| crystal | space group | case | measured | theory | result |
|---|---|---|---|---|---|
| HfZrNi2Ge4 | P4mm | - | - | r2SCAN meta-GGA | D(E) averaged from about 0.4 eV below to about 0.4 eV above E_F 0.601 states/eV per atom |
| Ti2TaMoCu2 intermetallic | P4mm | 1 + 1 superlattice | - | r2SCAN+SOC | D(E) averaged from about 0.4 eV below to about 0.4 eV above E_F 0.717 states/eV per atom |
| FePdNi4 intermetallic | P-3m1 | 1 + 1 superlattice | - | DFT (PBEsol) | D(E) averaged from about 0.4 eV below to about 0.4 eV above E_F 1.359 states/eV per atom; spin polarization P close to the Fermi level -54.31 %; largest local magnetic moment (spin contribution) 2.551 μ_B |
| Al3Ga3N3P2As | P1 | 2 + 2 superlattice | - | MS-PBEl | D(E) averaged from about 0.4 eV below to about 0.4 eV above E_F 0.027 states/eV per atom |
| nickel tin bismuth antimonide (NiSnBiSb) | Pm | 1 + 1 superlattice | - | DFT (PBEsol) | D(E) averaged from about 0.4 eV below to about 0.4 eV above E_F 0.575 states/eV per atom |
| cadmium zinc bismuth antimonide (CdZn2BiSb) | P3m1 | 1 + 1 superlattice | - | HSE06 hybrid DFT | D(E) averaged from about 0.4 eV below to about 0.4 eV above E_F 0.227 states/eV per atom |
| Mg2RuIrZn2 intermetallic | Amm2 | 1 + 1 superlattice | - | r2SCAN meta-GGA | D(E) averaged from about 0.4 eV below to about 0.4 eV above E_F 0.416 states/eV per atom; spin polarization P close to the Fermi level -20.15 %; largest local magnetic moment (spin contribution) 0.778 μ_B |
| RuSiTe4 | P21/c | 1 + 1 superlattice | - | DFT (PBEsol) | D(E) averaged from about 0.4 eV below to about 0.4 eV above E_F 0.439 states/eV per atom |
| TaCoNiAl intermetallic | R-3m | 2 + 2 superlattice | - | r2SCAN meta-GGA | D(E) averaged from about 0.4 eV below to about 0.4 eV above E_F 0.451 states/eV per atom; spin polarization P close to the Fermi level -21.19 %; polycrystalline shear modulus in the Voigt-Reuss-Hill approximation 75.84 GPa; VRH Young's modulus 202.6 GPa; largest local magnetic moment (spin contribution) 1.323 μ_B; Poisson's ratio (Hill) 0.336 |
| Sn4S4Se3Te | P3m1 | - | - | DFT-LDA | D(E) averaged from about 0.4 eV below to about 0.4 eV above E_F 0.175 states/eV per atom |
| Fe2Pt3Ni | P4/mmm | - | - | HSE06 hybrid DFT | D(E) averaged from about 0.4 eV below to about 0.4 eV above E_F 0.430 states/eV per atom; spin polarization P close to the Fermi level -50.51 %; largest local magnetic moment (spin contribution) 3.492 μ_B |
| 1T-ZrTe2 | - | - | - | HSE06+D3(BJ) | D(E) averaged from about 0.4 eV below to about 0.4 eV above E_F 0.178 states/eV per atom |
| CoNi intermetallic | P4/nmm | 4 + 4 superlattice | Co0.5Ni0.5 (alloy, Fm-3m): magnetic anisotropy constant = -0.0108 MJ/m³ (293 K, K1; composition in %); CoNi (Fm-3m): ordered moment = 1.8 μB (for Co, neutron diffraction) | DFT (PBEsol) | D(E) averaged from about 0.4 eV below to about 0.4 eV above E_F 1.266 states/eV per atom; spin polarization P close to the Fermi level -61.66 %; largest local magnetic moment (spin contribution) 1.627 μ_B; magnetocrystalline anisotropy energy (positive for an easy axis) -0.014 meV per atom; MAE per unit volume (positive for easy-axis anisotropy) -0.218 MJ/m³; element-resolved orbital moment for the most magnetic element 0.068 μ_B |
| Y3PSb2 | I4/mmm | - | - | MN12-SX | D(E) averaged from about 0.4 eV below to about 0.4 eV above E_F 0.073 states/eV per atom |
| WMoRu2 intermetallic | P4/mmm | - | - | TM | D(E) averaged from about 0.4 eV below to about 0.4 eV above E_F 0.981 states/eV per atom |
| NiPtAuZn | P4/mmm | 2 + 2 superlattice | - | DFT (PBEsol) | D(E) averaged from about 0.4 eV below to about 0.4 eV above E_F 0.782 states/eV per atom; spin polarization P close to the Fermi level -18.17 %; largest local magnetic moment (spin contribution) 0.534 μ_B |